DFT results

| formula | system | theory | remark | segregation energy from the film's middle (negative if favorable) [eV per Ba] |
|---|---|---|---|---|
| m-HfO2 (-111) slab in vacuum (P21/c, 6 cation layers) | no surface passivation, Ba incorporated on Hf sites of the uppermost cation layer, 1 per 44 Å² cell along with 1 oxygen vacancy | r²SCAN on r²SCAN+rVV10 geometries | the same calculation in r2SCAN+rVV10 missed its lab check | -3.312 |